Task: estimate the PBEsol result for MgBeZn₄S₆ (Cm) ([100] axis strained uniaxially by +1%).
Answer: V/N 18.9 Å^3/atom

Q: What does PBEsol give for FeCoPd₆ (P4/mmm) (-1.5% equibiaxial strain in (001))?
A: The out-of-plane strain normal to (001) is 1.966 %.

Q: What does HSE06 give for Ta₂NbSiC₄ (P3m1) (remark: doubtful: it includes the strain energy of another functional's geometry)?
A: The E_form is 0.00 eV per atom.

Q: What does PBEsol give for In₄Ga₂AlP₇ (R3m) (ε = +1% along [1-100], all other strain components zero)?
A: The hole conductivity effective mass (directional harmonic mean) is 0.183 m0, the strain energy E_s is 0.865 meV atom⁻¹ and the stress along the uniaxial loading direction (positive for tension) is 1.265 GPa.